Simulation summary

- Ni6MnGeTe (space group Amm2): r2SCAN+rVV10 net magnetic moment 0.0 μB per atom
- AlH3 (space group R-3c): HSE net magnetic moment 0.0 μB per atom
- MnThLa2O (space group P4/mmm): r²SCAN net magnetic moment 0.0 μB per atom
- TcWCl6 (space group C2/m): r2SCAN+U+rVV10 net magnetic moment 0.0 μB per atom
- layered LiCrO2 (space group R-3m): HSE net magnetic moment 0.0 μB per atom
- cobalt blue (Al2CoO4): r²SCAN net magnetic moment 0.0 μB per atom
- namansilite (MnNaSi2O6): r2SCAN+U+rVV10 net magnetic moment 0.4 μB per atom
- BeNaP (space group P213): r2SCANh net magnetic moment 0.0 μB per atom
- chalcopyrite ZnSiAs2 (space group I-42d): r2SCANh net magnetic moment 0.0 μB per atom
- CdPoO3 (space group R3c): r2SCAN+rVV10 net magnetic moment 0.0 μB per atom
- Eu9O6N2Cl2 (space group R-3m): GGA-PBE net magnetic moment 3.2 μB per atom
- Pt5PdTm2B2 (space group P4mm): GGA-PBE (remark: 4f moments left out) net magnetic moment 0.0 μB per atom
- ZnKP (space group P63/mmc): r²SCAN net magnetic moment 0.0 μB per atom
- alpha-Li3BN2: r²SCAN net magnetic moment 0.0 μB per atom
- ThGd2Si6 (space group P6/mmm): r²SCAN net magnetic moment 0.0 μB per atom
- LuPbCsF6 (space group C2/m): GGA-PBE net magnetic moment 0.0 μB per atom
- BiAcRa2O6 (space group I4/m): r²SCAN net magnetic moment 0.0 μB per atom
- Li5BiI2 (space group P63mc): r2SCAN+rVV10 net magnetic moment 0.0 μB per atom
- Nb7Ta3Si4B2 (space group Cm): GGA-PBE net magnetic moment 0.0 μB per atom
- 1T-TaS2: r2SCAN+rVV10 net magnetic moment 0.0 μB per atom
- AlBeLi2NaS4 (space group C2/m): r2SCANh net magnetic moment 0.0 μB per atom
- β-HgI2: r2SCAN+D4 net magnetic moment 0.0 μB per atom
- Nb2FeP3 (space group R-3c): GGA-PBE net magnetic moment 0.0 μB per atom
- Fe2GeS4 (space group P-42m): r²SCAN net magnetic moment 0.0 μB per atom
- Ca2NCl (space group R-3m): HSE net magnetic moment 0.0 μB per atom
- LuScF6 (space group I-4m2): HSE net magnetic moment 0.0 μB per atom
- FeSi2 (space group Fm-3m): r²SCAN net magnetic moment 0.0 μB per atom
- CsCuHg2Se3 (space group Ama2): r2SCAN+rVV10 net magnetic moment 0.0 μB per atom
- cubic perovskite NiAgF3 (space group Pm-3m): HSE net magnetic moment 0.0 μB per atom
- InPd9 (space group C2): GGA-PBE net magnetic moment 0.0 μB per atom
- Cd2SrSi2 (space group I4/mmm): r²SCAN net magnetic moment 0.0 μB per atom
- SrHBr (space group P63/mmc): GGA-PBE net magnetic moment 0.0 μB per atom